zirconium(IV) sulfide, neutral zirconium vacancy defect in a sheet, calculated in a cell of 36 atoms
functional: HSE
calculated largest gap near EF: 2.007 eV
calculated E_LUMO − E_HOMO: 2.007 eV

MgMnO3 ilmenite, neutral lithium interstitial, calculated in a cell of 40 atoms
functional: GGA-PBEsol
calculated largest gap near EF: 1.639 eV
calculated E_LUMO − E_HOMO: 0.000 eV

NbWSe4 (C2/m)
functional: r2SCAN+rVV10
remark: doubtful
density of electronic states g(E) within roughly 0.4 eV on either side of the Fermi level: 0.428 states/eV per atom

orthorhombic ZrTiNiSi3 (Amm2)
functional: GGA-PBEsol
density of electronic states g(E) within roughly 0.2 eV on either side of the Fermi level: 0.741 states/eV per atom

tetragonal Hf2SnSiO8 (I-4m2)
functional: GGA-PBE
calculated largest gap near EF: 3.716 eV
calculated E_LUMO − E_HOMO: 3.716 eV

hexagonal zirconium monocarbide (P6_3mc), aluminum on the zirconium site (site 1 of 3), 1/18 substitution
functional: r²SCAN
calculated largest gap near EF: 0.922 eV
calculated E_LUMO − E_HOMO: 0.000 eV

trigonal C2As2Te (P-3m1), selenium on the tellurium site, 1/7 substitution
functional: r2SCAN+D3(BJ)
density of electronic states g(E) within roughly 0.4 eV on either side of the Fermi level: 0.234 states/eV per atom

triclinic SnGeSi22 (P1)
functional: GGA-PBEsol
E_f: 0.03 eV/atom

antimony, (0001) slab, ~7 Å thick, outermost Sb replaced by As
functional: GGA-PBEsol
E_vac − EF: 5.02 eV

trigonal Ga2AlAs3 (P3m1), (11-20) slab, 8.1-Å-thick slab
functional: PBE+D4
ionization energy: 4.97 eV

zinc-blende boron arsenide
functional: GGA-PBEsol
unit-cell parameter a: 4.778 Å
experiment: a = 4.78 Å (zincblende, 298 K)

In2GaAlO6 (Cm), Cd substituting for In (4-fold site), 1 in 6
functional: GGA-PBEsol
net spin magnetic moment per cell: 0.993 μB
largest local magnetic moment (spin contribution): 0.244 μB

trigonal ordered Mg0.5Zn0.5O (P3m1), (11-20) slab, 8.2-Å-thick slab
functional: GGA-PBEsol
ionization energy: 5.76 eV

L10 PtNi (P4/mmm)
functional: SevenNet-0 (machine-learned potential)
E_f: -0.11 eV/atom
experiment: Pt0.5Ni0.5 (alloy, Fm-3m): formation enthalpy -9.264 kJ/mol (298 K, solid solution, from solid Pt and Ni)

TiSnSe4, bismuth on the selenium site (next to 1 Sn and 2 Ti) in a sheet, 4.17% Bi-doped
functional: GGA-PBE
density of electronic states g(E) within roughly 0.4 eV on either side of the Fermi level: 0.272 states/eV per atom

NbMoS4, 2D form, -1% in-plane biaxial strain
functional: GFN1-xTB (tight binding)
density of electronic states g(E) within roughly 0.4 eV on either side of the Fermi level: 0.592 states/eV per atom

orthorhombic PtNiAl2 (Pmn2_1)
functional: GGA-PBEsol
unit-cell parameter a: 4.122 Å
b-axis lattice constant: 5.132 Å
c-axis lattice parameter: 5.145 Å

Ti2HfCN2 (Imm2)
functional: RPBE
density of electronic states g(E) within roughly 0.2 eV on either side of the Fermi level: 0.360 states/eV per atom

Zr3N2 (R-3c), (0001) surface, 7.8 Å film
functional: r²SCAN
E_vac − EF: 4.47 eV

monoclinic SnMgO2 (P2_1/m)
functional: r²SCAN
calculated energy band gap: 2.03 eV

rhombohedral GeBiSbTe4 (R3m), 2D form, 2L
functional: rSCAN
remark: doubtful
ionization energy: 4.75 eV

rhombohedral GeSb2Se2Te2 (R3m), 2D form, 1 layer thick
functional: HSE
calculated energy band gap: 0.67 eV

orthorhombic LaSc3N4 (Cmmm), neutral lanthanum vacancy defect, 32-atom host supercell, chemical potentials taken from the elemental phases
functional: MACE-MPA-0+D3(BJ) (machine-learned potential)
formation energy E_f: 6.01 eV

orthorhombic Mn2Co (Fmmm)
functional: MACE-MPA-0 (machine-learned potential)
cell volume per atom: 10.8 Å³ per atom